Ca3P2 [P-3m1], +1% uniaxial strain along [11-20] by GLLB-SC => hole mass (harmonic mean over directions) 0.523 m_e
Al2AsSb [No. 156] by DFT (LDA) => formation energy -0.30 eV/atom
K2SbNbO6 [No. 225] by MACE-MPA-0 (machine-learned potential) => lowest optical phonon at the zone centre (negative if imaginary) 138.3 cm⁻¹
Mg3CdZn2Te6 [No. 156] by r2SCAN+D4 => theoretical band gap 1.63 eV